{"formula": "Ge4Se3S", "sg": "P-1", "case": "B(Se), alloy with ordered site occupancy, 2i crystallographic site with 3 adjacent germanium atoms, 2.56 Å away on average", "xc": "HSE06", "remark": "this charge state isn't settled", "distance from the B atom to its nearest neighbour, Ge (charge -1) [Å]": 2.07, "displacement of the B atom from the lattice site (charge -1) [Å]": 0.29, "distance from the B atom to its nearest neighbour, Ge (charge -3) [Å]": 2.10, "displacement of the B atom from the lattice site (charge -3) [Å]": 0.22}